First-principles data

Hg2SiSe4 (I-4)
functional: r2SCAN + SOC
valence spin splitting: 100 meV
conduction spin splitting: 0.00 meV
conduction spin splitting coefficient α: 0.11 eV Å

trigonal K2LiCoCl6 (#164)
functional: r2SCAN + SOC
valence spin splitting: 0.00 meV
valence spin splitting coefficient α: 0.00 eV Å
conduction spin splitting: 0.00 meV
conduction spin splitting coefficient α: 0.00 eV Å